CCSD(T)//ωB97X-D3(BJ) predicts that dissociative attachment of a free electron to gas-phase Co(allyl)(CO)2, producing Co(CO)2⁻ and the allyl radical (remark: not checked against measurements; some of this molecule's thresholds have a large triples correction; a ground state's spin is unsure) has a thermodynamic threshold (T = 0 K) of 2.46 eV.
DD-r2SCAN gives Au on Al's site in alpha-Al2O3 [R-3c] (net spin 1 μB at charge -1 and 0 μB at charge -2) (remark: such values missed their lab check) a full width at half maximum of the emission band at 0 K for electron capture at charge -1 of 0.62 eV and a free-to-bound emission linewidth at 0 K (hole capture in charge state -2) of 0.56 eV.